DFT results

* gaseous AlMeI, name: iodo(methyl)aluminium: ωB97X-D3(BJ) zero-point energy 0.984 eV, lowest harmonic wavenumber 64 cm-1, highest harmonic wavenumber 3156 cm-1
* gaseous Si(OH)3, name: trihydroxosilicon: ωB97X-D3(BJ) zero-point energy 1.143 eV, lowest harmonic wavenumber 145 cm-1, highest harmonic wavenumber 3917 cm-1
* gaseous SiF2Cl2⁺, doublet, cation of: dichlorodifluorosilane: ωB97X-D3(BJ) zero-point energy 0.263 eV, lowest harmonic wavenumber 157 cm-1, highest harmonic wavenumber 1115 cm-1
* gaseous Hf(SiCl3)Cl3, name: trichloro(trichlorosilyl)hafnium: ωB97X-D3(BJ) zero-point energy 0.263 eV, lowest harmonic wavenumber 21 cm-1, highest harmonic wavenumber 584 cm-1
* gaseous SiHMeCl2, name: dichloro(methyl)silane: ωB97X-D3(BJ) zero-point energy 1.350 eV, lowest harmonic wavenumber 167 cm-1, highest harmonic wavenumber 3160 cm-1
* gaseous MgH(OMe)⁺, doublet, cation of: hydrido(methoxo)magnesium: ωB97X-D3(BJ) zero-point energy 1.147 eV, lowest harmonic wavenumber 79 cm-1, highest harmonic wavenumber 3172 cm-1
* gaseous Ir(C2H4)(CO)⁻, singlet, anion of: carbonyl(ethylene)iridium: ωB97X-D3(BJ) zero-point energy 1.655 eV
* gaseous CH2NH2⁻, singlet, anion of: aminomethyl radical: ωB97X-D3(BJ) (remark: the ion is at best metastable) zero-point energy 1.314 eV, lowest harmonic wavenumber 385 cm-1, highest harmonic wavenumber 3548 cm-1